Calculated properties

## reaction Cu(dmap)2(g) + [Al(N(CH3)2)3]2(g) → Cu(s) + 2 Al(N(CH3)2)2(dmap)(g) + 2 CH3NCH2(g) + H2(g), dmap: 1-dimethylamino-2-propoxide
ωB97M-V with measured sublimation enthalpies results
remark: this method missed its lab check
ΔH_298K for the reaction: 0.24 eV

## aqueous-phase rupture of the Si–O linkage by H2O, facilitated by H3PO4, in hafnium silicate modeled as the cluster Si(OH)3-OHf(OH)3, associative attack at 1 molar etchant, with 3 more water molecules included explicitly
ωB97M-V/SMD//B3LYP-D4 results
remark: this method missed its lab check; the metal has fewer neighbors than in many solids, so may react far more easily than its film; the metal may hold too few waters; forms with a further bridge, which can be much lower, were left out
gas-phase electronic component of the free-energy barrier at 25 °C: 174.0 kJ mol⁻¹
implicit-solvent correction to the activation free energy at 25 °C: -108.7 kJ mol⁻¹
ZPE part of the Gibbs barrier (25 °C): 9.8 kJ mol⁻¹

## CH3 adsorbed on Al/Cu-terminated θ-CuAl2 (101) slab
r2SCAN+rVV10//rev-vdW-DF2 results
remark: the same calculation in rev-vdW-DF2 missed its lab check on binding energies
free energy of adsorption with harmonic vibrational contributions at 200 °C and 10 Pa: -1.01 eV
free energy of adsorption with harmonic vibrational contributions at 300 °C and 10 Pa: -0.78 eV
free energy of adsorption with harmonic vibrational contributions at 400 °C and 10 Pa: -0.56 eV

## bixbyite In2O3 (space group Ia-3), Ga on In's site next to a vacancy of In, on the In site with 6 O neighbours at a mean 2.19 Å and the In site with 6 O neighbours at a mean 2.19 Å, net spin 0 μB at charge -1 and 1 μB at charge -2, in a metastable form at charge -1
r2SCAN meta-GGA results
remark: one charge is never the lowest (negative U); this method missed its lab check
(-1/-2) thermodynamic transition level above the valence band edge: 1.18 eV
(-1/-2) thermodynamic transition level below the conduction band edge: 0.48 eV

## otherwise H-passivated Si(110) surface, reaction SiH3CH3(g) → SiH2CH3* + H* (dissociative adsorption) at two top atoms that face each other across a trough (bare Si and bare Si), in-plane supercell area 1.25 nm²
transition-state theory on r2SCAN+rVV10 results
remark: this method missed its lab check on barriers
base-10 logarithm of the per-site rate (s⁻¹, per free site) of barrier crossing from the gas at 1 Torr and 400 °C: 2.7
base-10 logarithm of the per-site rate (s⁻¹, per free site) of barrier crossing from the gas at 1 Torr and 600 °C: 2.5
base-10 logarithm of the per-site rate (s⁻¹, per free site) of barrier crossing from the gas at 1 Torr and 800 °C: 2.4
base-10 logarithm of the per-site rate (s⁻¹, per free site) of barrier crossing from the gas at 1 Torr and 1000 °C: 2.4

## Mo(110) with no preadsorbed species, band of the Si-H stretch of SiH bonded to three Mo (one mode per cell) at the reacting site after the step SiH3(NiPr2) → SiH3* + NiPr2*, 1.1 nm² per periodic cell
rev-vdW-DF2 results
remark: the product may have lower forms
average length of the bonds undergoing the stretching vibration: 1.501 Å

## 4H-silicon carbide (space group P63mc, hexagonal), cadmium incorporated on the silicon sublattice (CdSi), 4H host, defect with net charge -2 on the hexagonal silicon lattice site
PBEsol (partly with r2SCAN force constants) + T-matrix results
remark: not checked against measurements; the defect's scattering is probably a little low; a charged defect's resonance can depend on the cell's size; from a small supercell, whose images affect the defect strongly
lowest resonance frequency in phonon scattering from the phase shifts, including broad resonances: 3.9 THz

## amorphous gallium zinc oxide with an atomic Ga:Zn ratio of 5:1, Zn atom (bonded to 4 O; 3.37 Å from the defect) at interstitial H (charge -1; as H on metal; nearest metals Ga at 1.6 Å, Zn at 2.0 Å, Ga at 3.1 Å, Zn at 3.1 Å and Zn at 3.2 Å)
r2SCAN meta-GGA results
remark: not checked against measurements; a learned potential made the glass; usually not the lowest form at this charge; includes a lasting rearrangement of the glass; without the cell's charged background, about 0.2 eV higher per unit of positive charge; with the core hole its sign may differ
initial-state Zn 1s core-level binding energy shift relative to the Zn average in the defect-free film: -0.04 eV
change in the atom's initial-state Zn 1s binding energy on introducing the defect: -0.12 eV

## Al2O3(1-102) (α phase, clean surface), ordered monolayer of the thiol C12H26S (R-SH → RS* + H*, R = dodecyl, H* on a surface anion), 2-molecule cell, 2.74 molecules/nm²
rev-vdW-DF2 results
remark: this kind of calculation missed its lab check; such tilts were far too large
mean tilt angle θ of the tails relative to the surface normal: 60 °

## aluminum antimonide (space group F-43m, cubic), knocked-on antimony atom, primary knock-on atom with 4 bonds to aluminum, 0 K simulation cell of 144 atoms, launched roughly 3° off [100] and 52° from head-on toward a bonded neighbor, launch line passing 2.0 Å from the aluminum atom 4.7 Å ahead
r2SCAN molecular dynamics results
remark: not checked against measurements; from the kinematics of one head-on collision with a free atom
E_min of H ions to transfer Ed (any surviving defect): 384 eV
E_min of He ions to transfer Ed (any surviving defect): 101 eV
E_min of B ions to transfer Ed (any surviving defect): 41.7 eV
E_min of F ions to transfer Ed (any surviving defect): 26.8 eV
E_min of Ar ions to transfer Ed (any surviving defect): 16.8 eV
E_min of As ions to transfer Ed (any surviving defect): 13.3 eV

## amorphous InGaZnO4 (cooled at 3 K/ps), O atom (bonded to 2 In and 1 Zn; to 2 In, 1 Ga and 1 Zn without the defect; 2.95 Å from the defect) at an O vacancy with one H 2.1 Å away (charge -1; as H on metal; the missing O was bonded to 2 In, 1 Ga and 1 Zn; the metals nearest to the vacant site are In at 1.3 Å, In at 2.1 Å, Ga at 2.3 Å, Zn at 2.7 Å and Ga at 3.4 Å)
LAK on r2SCAN geometries results
remark: such values missed their lab check; a learned potential made the glass; metals trap two of the electrons, and in HSE06 such forms are almost never as stable as charge +1
¹⁷O quadrupole coupling C_Q (eQV_zz/h): -2.63 MHz

## amorphous Ga-Zn oxide (Ga:Zn = 1:2), Ga atom (bonded to 4 O; 3.72 Å from the defect) at an O vacancy holding two H (charge +2; as one H on metal and a hydroxyl; the missing O was bonded to 2 Ga and 1 Zn; nearest metals Ga at 1.9 Å, Ga at 1.9 Å, Ga at 2.9 Å, Zn at 3.0 Å and Zn at 3.3 Å)
HSE06 on r2SCAN geometries results
remark: such values missed their lab check; a learned potential made the glass
⁷¹Ga C_Q: 16.9 MHz

## Al3Hf (space group I4/mmm), D022 structure
PBEsol on rescaled r2SCAN geometries results
remark: not checked against measurements
bulk ballistic conductance per unit area along [010] at 300 K: 0.521 ×10¹⁵ S/m²

## hydroxylated monoclinic HfO2(-111), with 2.3 terminal OH and 2.3 bridging OH per nm², surface O atom (bonded to 3 Hf, and to Ge of the adsorbate; 1.3 Å below the adsorbate-free surface's top heavy atom) beside reacted GeCl4 (split into Cl3Ge (on Hf and O) and Cl (on Hf)), coverage 0.76 per nm²
HSE06 ΔSCF on r2SCAN+rVV10 geometries results
remark: its lab check passed, but had no case like this; other products may be lower
binding energy Eb of the oxygen 1s level with respect to the vacuum level of the surface without adsorbates (calibrated to one measured line): 535.12 eV
O 1s CLS relative to the substrate component: -0.08 eV

## pyridine adsorbed on bare rutile GeO2(110), coverage 0.93 per nm², intact
r2SCAN+rVV10 in VASP results
remark: depends on the slab's thickness
adsorption energy (negative if bound): -2.01 eV

## rearranged form of bare β-Si3N4(0001), one impact of a neutral 15 eV Ar atom, incident along the normal, aimed at a point 0.1 Å from the highest Si atom, on a line that passes 0.10 Å from Si 0.6 Å below the top and 1.66 Å from N at the top, slab at 0 K
r2SCAN molecular dynamics results
remark: not checked against measurements; one trajectory, not a mean
kinetic energy Ek of Ar after scattering from the surface: 2.28 eV
fraction of incident energy retained by the reflected Ar: 15.2 %
exit angle of the scattered Ar from the surface normal: 15 °
change in flight direction of the Ar projectile on reflection: 165 °

## uncoated hexagonal La2O3 (0001), ordered monolayer of the phosphonic acid C18H39O3P (R-PO(OH)2 → RPO3H* + H*, R = octadecyl, H* on a surface anion), 2-molecule cell, 4.99 molecules/nm²
rev-vdW-DF2 results
remark: this kind of calculation missed its lab check; protons moved, so the layer isn't quite the equation's product; includes a rearrangement of the surface
coating thickness t (highest atom of the surface before coating to highest atom of the monolayer, H ignored): 21.0 Å

## TaN–monoclinic HfO2–TaN junction with all three layers (001)-oriented, O atom (bonded to 1 Al at 1.81 Å and 2 Hf at 1.96 to 2.12 Å; bonded to the added Al; 2.0 Å into the monoclinic HfO2(001) from the electrode's outer plane) at Al on Ta's site (0.3 Å outside the electrode's outer plane) in a stack
LAK ΔSCF on r2SCAN geometries results
remark: atoms' shifts narrowly missed their lab check; one small model of the interface; the stack has a lower, rebuilt form; includes a wider rearrangement of the stack; the shift's zero is unsure by a few tenths of an eV
O 1s binding energy minus its mean over atoms 3 to 5.5 Å from the metal in monoclinic HfO2(001) without the defect: 0.49 eV

## α-quartz SiO2(10-10) with 7.6 vicinal silanols per nm², etch step (*O)3Si(OH) + HF(g) + NH3(g) → (*O)2SiF(OH) + *OH + NH3(g) (HF breaking the Si-O back bond, with NH3 as the proton's relay), A_cell = 1.31 nm²
HSE06-D3(BJ)//r2SCAN+rVV10 with a CCSD(T) cluster correction results
remark: not checked against measurements; a proton is already shared or passed in the adsorbed state
combined adsorption energy E_ads of both molecules in the pre-reaction complex (negative if favourable): -1.52 eV

## bare (111)-oriented rhodium surface, ordered monolayer of the carboxylic acid C3H6O2 (R-COOH → RCOO* + ½ H2, R = ethyl), 1-molecule cell, 5.36 molecules/nm²
r2SCAN+rVV10 on rev-vdW-DF2 geometries results
remark: not checked against measurements
reaction energy per molecule relative to the uncoated surface and gas-phase molecules (negative = favorable): -1.23 eV
substrate work function before coating: 5.25 eV

## reaction Ni(Me-amd)2* → Ni(CH3NC(CH3)NCH2)(Me-amd)* + H* on Ni(111), Me-amd: N,N'-dimethylacetamidinate
rev-vdW-DF2 results
remark: this method missed its lab check
activation energy from the adsorbed reactant: 0.60 eV
transition-state level on the energy profile, with the gas-phase reactant as zero: -2.76 eV

## Al2SbAs (space group P-4m2, tetragonal), manganese incorporated on the aluminum sublattice (MnAl), alloy with ordered site occupancies
DD-RSH-CAM results
Mn–As nearest-neighbour bond length for charge 0: 2.56 Å
off-center displacement of Mn (charge state 0): 0.16 Å
Mn–As nearest-neighbour bond length for charge -1: 2.58 Å
off-center displacement of Mn (charge state -1): 0.12 Å

## iridium oxide (space group P42/mnm, tetragonal), interstitial phosphorus atom (P_i), in equilibrium with PH3 and H2 at 1 bar each, compound phases excluded
PBEsol on rescaled r2SCAN geometries results
remark: not checked against measurements
common logarithm of the equilibrium P-to-host atom ratio in solid solution at 100 °C: -30.8
common logarithm of the equilibrium P-to-host atom ratio in solid solution at 400 °C: -17.0
common logarithm of the equilibrium P-to-host atom ratio in solid solution at 800 °C: -10.5

## amorphous Ga-Zn oxide (Ga:Zn = 2:1), O atom (neighbours Ga at 1.85 Å (which has 4 O), Ga at 1.94 Å (5 O), Ga at 1.99 Å (4 O), Ga at 2.25 Å (5 O)), defect-free, quenched sample 4, 1 eV broadening, energy scale calibrated to ZnO's measured peak
r2SCAN with a full core hole results
remark: such values missed their lab check; a learned potential made the glass
oxygen K-edge XAS onset (0.25 Mb cross-section threshold): 533.03 eV
O K-edge XAS centroid (528–548 eV): 539.01 eV
O K-edge XANES peak energy (peak 1 of 4): 534.8 eV
O K-edge photoabsorption peak location (no. 2 of 4): 538.1 eV
position of the 3rd of 4 oxygen K-edge X-ray absorption peaks: 539.8 eV
O K-edge XAS peak position (4th of 4 peaks): 545.0 eV

## bare Ge(100), with buckled dimers (p(2×2)), C atom (bonded to 2 H, C and Al; one of 3 alike) of intact adsorbed AlEt3, coverage 0.78 per nm²
r2SCAN+rVV10 results
remark: at best metastable, as a reacted form is lower
bond length d(C-H): 1.10 Å
length of the C–C bond: 1.53 Å
bond length d(C-Al): 2.00 Å
Δz above the uppermost heavy atom of the adsorbate-free surface: 2.5 Å

## tantalum disilicide (space group P6222, hexagonal), N bound to the Ta vacancy, N at a site neighboring 4 Si
PBEsol on rescaled r2SCAN geometries results
remark: not checked against measurements
binding energy Eb between the vacancy and the N interstitial (zero-point vibrations omitted, positive if binding is favourable): 1.00 eV
energy released when the vacancy captures an interstitial N atom (positive if exothermic, with r²SCAN zero-point correction): 1.03 eV

## amorphous In-Ga-Zn oxide (In:Ga:Zn = 2:3:1), O atom (bonded to 1 In and 2 Ga; 3.38 Å from the defect) at interstitial H (charge +1; as a hydroxyl; nearest metals Ga at 2.3 Å, Ga at 2.6 Å, In at 2.6 Å, In at 3.0 Å and Ga at 3.0 Å)
r2SCAN meta-GGA results
remark: such values missed their lab check; a learned potential made the glass
¹⁷O quadrupole coupling C_Q (eQV_zz/h): 5.49 MHz
ηQ: 0.38

## Ru(0001) with no preadsorbed species, band of the C-H stretch of CH3 bonded to C (the higher in wavenumber of 2 such; one mode per cell) at the reacting site after the step AlMe2(OiPr) → AlMe(OiPr)* + Me*, 1.0 nm² per periodic cell
rev-vdW-DF2 results
remark: the product may have lower forms
average length of the bonds undergoing the stretching vibration: 1.103 Å

## Ag2Ca (space group Imma, orthorhombic)
RPBE results
remark: not checked against measurements
λep: 0.200
λtr along the a axis: 0.169
b-axis transport EPC constant: 0.201
transport electron-phonon coupling strength λtr for current along c: 0.177
Allen-Dynes logarithmic average phonon frequency: 8.32 meV

## amorphous In-Ga oxide (In:Ga = 3:1), O atom (bonded to 3 In and 1 Ga; 3.62 Å from the defect) at interstitial H (charge -1; as a hydroxyl; nearest metals In at 2.5 Å, In at 2.5 Å, In at 2.6 Å, In at 2.8 Å and In at 3.2 Å)
HSE06 on r2SCAN geometries results
remark: such values missed their lab check; a learned potential made the glass; metals trap two of the electrons, and in HSE06 such forms are almost never as stable as charge +1; includes a lasting rearrangement of the glass; the sign means little, as η is near 1
¹⁷O quadrupole coupling C_Q (eQV_zz/h): 2.39 MHz

## pentatitanium trisilicide (space group P63/mcm, hexagonal), interstitial carbon diffusion, along [001], the fastest diffusion direction
PBEsol + harmonic transition-state theory on rescaled r2SCAN geometries and vibrations results
remark: not checked against measurements; a lower path may have been missed
log10 of the diffusion coefficient in m²/s at 100 °C: -54.7
log10 of the diffusion coefficient in m²/s at 400 °C: -33.0
log10 of the diffusion coefficient in m²/s at 800 °C: -23.0
activation energy for diffusion from the Arrhenius slope at 400 °C: 3.60 eV
log10 of the diffusion pre-exponential factor D0 (m²/s) at 400 °C: -6.1

## Al3InP4 (space group P-43m, cubic), interstitial gold atom (Au_i), alloy with ordered site occupancies
HSE06 hybrid DFT results
remark: a lower state may be missing; this method missed its lab check
highest stable defect charge state: 1 e
minimum stable charge state: -1 e